{"formula": "clean W(110)", "case": "reaction AlMe2(OiPr) → AlMe(OiPr)* + Me* (AlMe2(OiPr) = isopropoxodimethylaluminium), 1.13 nm² cell", "xc": "RPBE//r²SCAN+rVV10", "remark": "not checked against measurements", "reaction energy before product desorption, relative to the separated reactants, with the surface annealed [eV]": -1.36}
{"formula": "surface reaction Me-amd(ads) + HCOOH(ads) → HMe-amd(ads) + HCOO(ads) on Ru(10-11)", "case": "HMe-amd: N,N'-dimethylacetamidine, Me-amd: N,N'-dimethylacetamidinate", "xc": "RPBE//rev-vdW-DF2", "remark": "not checked against measurements", "reaction energy at infinite separation of the adsorbed species [eV]": -0.96}
{"formula": "bare Mo(110)", "case": "reaction [C4H7O]* + HfCl4 → Cl* + [C4H7O]HfCl3* at a full inhibitor layer of butanal (bound by butanal → C4H7O* + ½ H2; 5.9 per nm²), less one molecule per cell,, 1.54 nm² cell", "xc": "optB88-vdW//r²SCAN+rVV10", "remark": "not checked against measurements; includes a rearrangement of the surface", "ΔE, separated reactants → adsorbed products [eV]": -0.50}
{"formula": "methylated amorphous SiO2 (a model of SiOCH), with 2.8 Si-CH3 and 1.4 OH per nm²", "case": "reaction Ru(PhEt)(Et-chd) → Ru(PhEt)* + Et-chd (Ru(PhEt)(Et-chd) = (1-ethyl-1,4-cyclohexadiene)(ethylbenzene)ruthenium) at a full inhibitor layer of bis(dimethylamino)dimethylsilane (bound by SiMe2(NMe2)2 + H* → SiC4H12N* + C2H7N; 0.7 per nm²), 1.45 nm² cell", "xc": "optB88-vdW//r²SCAN+rVV10", "remark": "not checked against measurements; a spectator ligand has slipped on or left its metal; one patch of a glass that a learned potential made; the slab may have a lower form", "overall reaction energy, separated reactants to separated products [eV]": 3.09}
{"formula": "BOC(CH3)(CHC(CH3)(O))* → acac* + B* on the Cu(111) surface", "case": "acac: acetylacetonate", "xc": "r²SCAN+rVV10//rev-vdW-DF2", "remark": "not checked against measurements", "reaction energy at infinite separation of the adsorbed species [eV]": 1.46}
{"formula": "*CHCHCHCHCHCHO + *O → *CHCHCHCHCHCO + *OH on Rh(111)", "xc": "RPBE//rev-vdW-DF2", "remark": "not checked against measurements", "reaction energy at infinite separation of the adsorbed species [eV]": -0.07}
{"formula": "ring-opening of surface-bound cyclo[CCHCHCHCH] into CHCHCHCHC* on the aluminum/rhodium-terminated (110) facet of RhAl", "xc": "r²SCAN+rVV10//rev-vdW-DF2", "remark": "not checked against measurements", "reaction energy at infinite separation of the adsorbed species [eV]": 0.47}